DFT results

| Compound | Symmetry | Case | Theory | Remark | Result |
|---|---|---|---|---|---|
| Ir | Fm-3m | randomly placed Ta atoms on Ir sites, 5.8 per 100 lattice sites | GGA-PBEsol | - | shortest distance from Ta to the nearest Ta 2.88 Å; shortest distance from Ta to the nearest Ir 2.61 Å; shortest distance from Ir to the nearest Ir 2.64 Å |
| amorphous In-Ga-Zn-O (In:Ga:Zn = 2:1:3) | - | In atom (with a share of the trapped electrons; neighbours O at 2.09, 2.14, 2.16 and 2.54 Å; nearest metal Zn at 2.52 Å; 1.72 Å from the defect) at an O vacancy (charge 0; the missing O was bonded to 3 In and 1 Zn; nearest metals In at 1.7 Å, Zn at 1.9 Å, In at 2.5 Å, In at 2.6 Å and In at 3.2 Å) | LAK ΔSCF on r2SCAN geometries | not checked against measurements; a learned potential made the glass; includes a lasting rearrangement of the glass | core-level In 3d binding-energy shift (relative to its element's mean in the defect-free film) -0.64 eV |